Simulation summary

L12 Al3Sc(111) / one sheet of h-BN / L12 Al3Sc(111) junction, listed from the bottom up, matched at 3:16:3 surface cells, each crystal's close-packed rows turned from the last one's by 30° then 30°, the two leads aligned, taking the sheet's zigzag rows | r²SCAN+rVV10 (remark: an idealized interface) | net Bader charge per unit area on the bottom Al3Sc layer 0.2 e/nm² | net Bader charge per area of the h-BN -0.4 e/nm² | net areal Bader charge of the upper Al3Sc layer 0.2 e/nm²